First-principles data

Formula & System & Functional & Remark & Smallest-magnitude principal component of A(²⁷Al) [MHz] & Principal ²⁷Al hyperfine coupling of second-largest magnitude [MHz] & Principal ²⁷Al hyperfine coupling of largest magnitude [MHz] \\
\hline
θ-Al$_2$O$_3$ & point defect Va$_{\mathrm{Al}}$, charge +1, spin 1, on the Al site with 4 O at a mean 1.77 Å, about C1 symmetry, nucleus: Al with 6 O at 1.84 to 2.00 Å, 1.89 Å from the atom with the most spin, mean of 2 alike & HSE & the state is in doubt; the isotropic part lacks core polarization & -10.9 & -12.6 & -12.7 \\